First-principles data

Calculations on a germanium dopant on a tellurium site in alpha-Bi₂Te₃ (on the 6c site with 3 Bi + 2 Te neighbours at a mean 3.36 Å) with HSE06 hybrid DFT yield a r_min(Ge–Te), charge state q = +4 of 2.69 angstrom, a germanium displacement from the lattice site in the +4 charge state of 2.14 angstrom, a r_min(Ge–Bi), charge state q = -2 of 2.87 angstrom and a germanium displacement from the lattice site in the -2 charge state of 0.26 angstrom.